Computed values

## AlB4O12Sc3 in R32, #155
PBE results
density: 3.16 g/cm³
energy above competing phases: 179 meV/atom
cohesive energy: 6.67 eV/atom

## RbH (rubidium hydride) in Cmcm, #63
r2SCAN+rVV10 results
density: 3.00 g/cm³
energy above competing phases: 29 meV/atom
cohesive energy: 1.83 eV/atom
expt.: RbH (Fm-3m): cohesive energy 82.8 kcal/mol (298 K); RbH (rock salt, Fm-3m): density 2.6 g/cm³ (direct determination)

## LaAcCl6 (lanthanum actinium chloride) in P-6, #174
r²SCAN results
electronic permittivity by r2SCAN: 3.42

## Rb2FeTiO4 in C2221
r2SCAN+U results
volume: 17.8 Å³ per atom